Task: estimate the r2SCAN result for BaCa5O6 (space group C2/m).
Answer: largest eigenvalue of κ_lat (r2SCAN, phonon BTE, T = 300 K) 3.33 W/mK

Q: What does PBEsol give for Tm3B5O12 (space group Pmna) (remark: 4f levels left out)?
A: The calculated bandgap energy is 5.3 eV.

Task: estimate the r2SCAN result for Pr2Li2Ge3 (space group Cmcm).
Answer: theoretical density 5.80 g cm⁻³, energy above the convex hull of competing phases -8 meV atom⁻¹ and D(EF) 0.16 per eV per atom

Q: What does phonons alone in r²SCAN, at 300 K give for LaBa3O4 (space group C2/m)?
A: The r2SCAN electron mean free path at 300 K, including any spin-orbit correction is 7.9 nm and the r2SCAN electron-phonon resistivity at 300 K, SOC-corrected where applicable is 33.18 μΩ·cm.

Task: estimate the HSE06 result for sulvanite-type Cu3NbS4 (space group P-43m).
Answer: calculated lowest direct bandgap 3.16 eV, calculated Eg^SOC 2.65 eV, theoretical density 3.97 g cm⁻³ and energy above the convex hull of competing phases -96 meV atom⁻¹

Q: What does r2SCAN give for InLu2 (space group P6_3/mmc)?
A: The compression modulus is 64 GPa.

Task: estimate the phonons alone in PBEsol, at 300 K result for Ag2Pd15La2 (space group R-3m).
Answer: 300 K mean free path of conduction electrons 3.3 nm

Task: estimate the DD-r²SCANH result for monazite-type VPrO4 (remark: 4f levels left out).
Answer: DD-r²SCANH Eg(min. direct) − Eg(fundamental) 0.09 eV

Task: estimate the r²SCAN+rVV10 result for PbOsSc2 (space group P4/mmm) (remark: with spin-orbit coupling).
Answer: energy above the convex hull of competing phases 39 meV atom⁻¹

Q: What does r²SCAN+rVV10 give for the (0001) surface plane of KZnCO3F (space group P-6c2)?
A: The surface energy is 0.5 J/m2.

Q: What does r2SCAN give for Sn2Ni2Pr (space group I4/mmm)?
A: The theoretical density is 8.06 g cm⁻³, the energy above the convex hull of competing phases is 47 meV atom⁻¹ and the D(EF) is 0.69 per eV per atom.

Q: What does r2SCAN give for W3Ti (space group Immm)?
A: The shear elastic modulus is 94 GPa and the Young's modulus is 252 GPa.